First-principles data

* CrMo3Ru2 (space group R-3m), -2.4% biaxial strain parallel to (11-20): PBEsol+DMFT largest long-lived d-shell local moment in the paramagnetic state 0.187 μB, largest instantaneous d-shell magnetic moment 1.899 μB, quasi-particle mass in units of the bare band mass 1.190
* InScCu2 (space group Immm): hybrid DFT (HSE06) electronic density of states near the Fermi level (within about 0.4 eV) 0.275 states/eV per atom